Calculated properties

| Compound | Symmetry | Theory | Phonon frequency ω of the mode with the highest Raman intensity [cm^-1] | Area fraction of the most intense Raman line in per cent | Raman efficiency (strongest line) [×10⁻⁹ per cm per sr] | Summed Raman efficiency ΣS_i (all peaks) [×10⁻⁹ per cm per sr] | Average electronic dielectric constant |
|---|---|---|---|---|---|---|---|
| KCd(CO3)F | P-6c2 | r2SCAN | 267 | 36 | 58 | 160 | 2.52 |
| SrCaAuSb | F-43m | r2SCAN+rVV10 and r2SCAN | 154 | 64 | 11000 | 17000 | 23.21 |